Simulation summary

Compound, Space group, System, Theory, Remark, Result
orthorhombic Ag₂Al₃Pd₂, "Imm2, orthorhombic", -, r2SCAN, -, DOS within ~0.4 eV of EF 0.296 states/eV per atom; highest phonon frequency at q = 0 for the cell used in the calculation 310.1 cm-1
Ag3Bi, Pmmn, -, MACE-MPA-0 (machine-learned potential), -, formation enthalpy 0.04 eV/atom
rhombohedral Cl₂IK, "R-3m, rhombohedral", -, HSE03, -, computed minimum direct band gap 3.484 eV; hole effective mass (harmonic mean over directions) 1.455 m₀
cubic AlNiPtTi, "F-43m, cubic", -, r2SCAN, -, crystallographic density Dx 9.810 g/cc; average distance from each atom to its closest neighbor 2.624 Å; cell parameter a 6.060 Å; average Ni-site bond length (12 nearest neighbors) 2.759 Å
orthorhombic HfO₈Sn₃, "Pmmm, orthorhombic", -, r2SCAN, -, formation enthalpy -2.34 eV/atom
orthorhombic Cu₂Se₃Si, "Imm2, orthorhombic", at 2 GPa, HSEsol, doubtful, computed minimum direct band gap 0.697 eV
cubic Fe₄MgTi, "F-43m, cubic", -, EAM (force field), -, shear modulus (VRH average) 74.75 GPa; Hill Young's modulus EH 193.7 GPa; c11 245.6 GPa; c12 113.8 GPa; c44 81.32 GPa; Poisson's ratio (Voigt–Reuss–Hill average) 0.295
In5P3As2, C2, -, MACE-MPA-0 (machine-learned potential), -, bulk modulus 63 GPa
trigonal O₆Sn₂Zr, "P-31m, trigonal", -, PBEsol, -, shear modulus (VRH average) 94.90 GPa; Hill Young's modulus EH 244.6 GPa; c11 337.0 GPa; c12 156.1 GPa; c13 142.2 GPa
D022 Al₃V, "I4/mmm, tetragonal", -, r2SCAN, -, cell volume per atom 14.4 Å3/atom
monoclinic LaS₄Tl₂Y, "P2/m, monoclinic", +1.6% biaxial strain in the (001) plane, r2SCAN, -, static εr 25.4
Y4Au3Li, P4/mmm, -1.2% biaxial strain in the (001) plane, r2SCAN, -, DOS within ~0.2 eV of EF 0.566 states/eV per atom; ΔE vs. the undeformed cell 2.469 meV atom⁻¹; half-trace of the in-plane stress tensor (compression negative) -1.517 GPa
half-Heusler NiSbZn, -, -, LDA, -, DOS within ~0.2 eV of EF 0.366 states/eV per atom; ⟨vF⟩ 8.640 10⁵ m/s
trigonal ordered Ge₀.₄Sn₀.₆S₀.₈Se₁.₂, "P3m1, trigonal", -, rVV10, without LO-TO splitting, top zone-centre optical mode 309 cm-1
MgCoGe, P4/nmm, +0.75% biaxial strain in the (001) plane, HSE06, without LO-TO splitting, top zone-centre optical mode 301 cm-1
trigonal GaN₃ScY, "P3m1, trigonal", -, PBEsol, -, cell volume per atom 11.6 Å3/atom
trigonal As₂B₃Sb, "P3m1, trigonal", -0.75% biaxial strain in the (10-10) plane, PBEsol, -, ΔE vs. the undeformed cell 1.800 meV atom⁻¹; half-trace of the in-plane stress tensor (compression negative) -2.428 GPa
monoclinic HfO₅Y₂, "C2/c, monoclinic", -, r2SCAN, -, static εr 18.2
trigonal Pt₂Rh, "P-3m1, trigonal", -, PBEsol, -, formation enthalpy 0.00 eV/atom
orthorhombic Mn₃Ni₂, "Immm, orthorhombic", -, HSE06, doubtful; without LO-TO splitting, top zone-centre optical mode 240 cm-1
Nb2Ru, Fmmm, -, r2SCAN, doubtful, c lattice constant 9.681 Å
triclinic Cs₂S₈Zn₃Zr₂, "P-1, triclinic", -, PBEsol, doubtful, electron effective mass 1.26 m₀
hexagonal Al₆NiZn₂, "P-62m, hexagonal", -, r2SCAN, -, DOS within ~0.2 eV of EF 0.283 states/eV per atom
tetragonal Al₂Co₂Ti, "I4/mmm, tetragonal", at 4 GPa, r2SCAN, doubtful; without LO-TO splitting, top zone-centre optical mode 343 cm-1